| Formula | Space group | Theory | Magnetic moment [μB/atom] |
|---|---|---|---|
| K5FeO4 | Pbca | r2SCAN+U | 0.0 |
| ZnCo6Y12 | Im-3 | DFT (r2SCAN) | 0.1 |
| Ru2FeSc3 | P4/mmm | DFT (r2SCAN) | 0.0 |
| PaCrCoO6 | P-1 | r2SCAN+U | 0.4 |